First-principles data

bare (0001) face of ruthenium, bis(cyclopentadienyl)ruthenium adsorbed on a full inhibitor layer of butanethiol (bound by BuSH → C4H9S* + ½ H2; 5.7 per nm²), less one molecule per cell,, 1.57 nm² periodic slab model
functional: optB88-vdW//r²SCAN+rVV10
remark: not checked against measurements
molecular adsorption energy (negative if bound): -0.67 eV

bare W(110), (diethylamino)trimethylsilane adsorbed, 1.13 nm² cell
functional: RPBE//r²SCAN+rVV10
remark: not checked against measurements
molecular adsorption energy (negative if bound): 1.02 eV

amorphous HfO2 with 6.7×10¹⁴ OH/cm², tetrakis(ethylmethylamido)hafnium adsorbed on a full inhibitor layer of butanethiol (bound by BuSH + OH* → C4H9S* + H2O; 3.3 per nm²), 1.19 nm² periodic slab model
functional: rev-vdW-DF2//r²SCAN+rVV10
remark: not checked against measurements; one patch of a glass that a learned potential made
molecular adsorption energy (negative if bound): -0.77 eV

bare (0001) face of cobalt, bis(ethylcyclopentadienyl)ruthenium adsorbed on a full inhibitor layer of butanal (bound by butanal → C4H7O* + ½ H2; 6.1 per nm²), less one molecule per cell,, 1.47 nm² periodic slab model
functional: rev-vdW-DF2//r²SCAN+rVV10
remark: not checked against measurements; the reference layer relaxed to a lower form
molecular adsorption energy (negative if bound): -0.41 eV

pristine (100) surface of TiN, WF6 adsorbed on a full inhibitor layer of bis(dimethylamino)dimethylsilane (bound by SiMe2(NMe2)2 → SiC4H12N* + C2H6N*; 1.1 per nm²), less one molecule per cell,, 1.78 nm² periodic slab model
functional: r²SCAN+rVV10
remark: not checked against measurements; its electronic state is in doubt
molecular adsorption energy (negative if bound): -3.99 eV

methylated amorphous SiO2 (a model of SiOCH), with 2.8 Si-CH3 and 1.4 OH per nm², trihydrido(trimethylamine)aluminium adsorbed, 1.45 nm² cell
functional: HSE06-D3(BJ)//r²SCAN+rVV10
remark: not checked against measurements; one patch of a glass that a learned potential made; the slab may have a lower form
molecular adsorption energy (negative if bound): -0.87 eV

bare (111) face of copper, bis(ethylcyclopentadienyl)ruthenium adsorbed on a full inhibitor layer of 2,2,6,6-tetramethyl-3,5-heptanedione (enol) (bound by Hthd → C11H19O2* + ½ H2; 1.3 per nm²), 1.48 nm² periodic slab model
functional: optB88-vdW//r²SCAN+rVV10
remark: not checked against measurements; the inhibitors move aside, over an unknown barrier
molecular adsorption energy (negative if bound): -1.03 eV

amorphous Ta2O5 with 4.7×10¹⁴ OH/cm², tricarbonyl(trimethylenemethane)ruthenium adsorbed on a full inhibitor layer of ethanol (bound by EtOH + OH* → C2H5O* + H2O; 4.7 per nm²), less one molecule per cell,, 1.27 nm² periodic slab model
functional: rev-vdW-DF2//r²SCAN+rVV10
remark: not checked against measurements; one patch of a glass that a learned potential made; the slab has a lower form
molecular adsorption energy (negative if bound): -0.54 eV

amorphous Al2O3 with 7.2×10¹⁴ OH/cm², H2 adsorbed on a full inhibitor layer of bis(dimethylamino)dimethylsilane (bound by SiMe2(NMe2)2 + H* → SiC4H12N* + C2H7N; 1.8 per nm²), 1.11 nm² periodic slab model
functional: HSE06-D3(BJ)//r²SCAN+rVV10
remark: r2SCAN+rVV10 missed its lab check on layers' densities and losses; one patch of a glass that a learned potential made; the slab has a lower form
molecular adsorption energy (negative if bound): -0.10 eV

native copper oxide modeled as Cu2O(100) with 5.6 bridging OH nm⁻², MoCl5 adsorbed on a full inhibitor layer of aniline (bound by aniline + OH* → C6H6N* + H2O; 4.2 per nm²), less one molecule per cell,, 1.43 nm² periodic slab model
functional: optB88-vdW//r²SCAN+rVV10
remark: not checked against measurements; the adsorbed precursor is ionized, so this holds only at about one per cell
molecular adsorption energy (negative if bound): -1.78 eV

amorphous Si3N4 with 4.3 NH2 and 4.3 NH per nm², tricarbonyl(1,3-cyclohexadiene)ruthenium adsorbed, 1.16 nm² cell
functional: rev-vdW-DF2//r²SCAN+rVV10
remark: not checked against measurements; one patch of a glass that a learned potential made; the slab has a lower form
molecular adsorption energy (negative if bound): -0.69 eV

amorphous TiO2 with 4.1×10¹⁴ OH/cm², dichlorobis(cyclopentadienyl)hafnium adsorbed, 1.46 nm² periodic slab model
functional: HSE06-D3(BJ)//r²SCAN+rVV10
remark: not checked against measurements; one patch of a glass that a learned potential made
molecular adsorption energy (negative if bound): -1.66 eV

Cl-terminated Si(100)-(2×1), one Cl per surface dimer atom, (tert-butyl)phosphine adsorbed, 1.18 nm² periodic slab model
functional: rev-vdW-DF2//r²SCAN+rVV10
remark: not checked against measurements
molecular adsorption energy (negative if bound): -0.27 eV

clean C54-TiSi2(001), MoO2Cl2 adsorbed on a full inhibitor layer of (dimethylamino)trimethylsilane (bound by SiMe3(NMe2) → SiC3H9* + C2H6N*; 1.3 per nm²), less one molecule per cell,, 1.57 nm² periodic slab model
functional: r²SCAN+rVV10
remark: not checked against measurements; the slab has a lower form
molecular adsorption energy (negative if bound): -5.52 eV

bare (110) face of molybdenum, HfCl4 adsorbed on a full inhibitor layer of pyridine (bound by pyridine → C5H4N* + ½ H2; 4.6 per nm²), less one molecule per cell,, 1.54 nm² periodic slab model
functional: optB88-vdW//r²SCAN+rVV10
remark: not checked against measurements; the inhibitors move aside, over an unknown barrier
molecular adsorption energy (negative if bound): -1.33 eV